DFT results

Formula  Space group  Method  Result
Ti2Al4C5  R-3m  r²SCAN  n(Ti 3d) per atom summed over filled states 2.6; DOS-weighted average of E − EF over occupied Ti 3d states -3.20 eV; n(Al 3p) per atom summed over filled states 1.5; n(C 2p) per atom summed over filled states 3.7; DOS-weighted average of E − EF over occupied C 2p states -2.99 eV
ScHfCoSi2  C2/m  r²SCAN  n(Sc 3d) per atom summed over filled states 2.0; DOS-weighted average of E − EF over occupied Sc 3d states -2.26 eV; n(Hf 5d) per atom summed over filled states 3.2; DOS-weighted average of E − EF over occupied Hf 5d states -2.08 eV; n(Co 3d) per atom summed over filled states 8.0; DOS-weighted average of E − EF over occupied Co 3d states -2.03 eV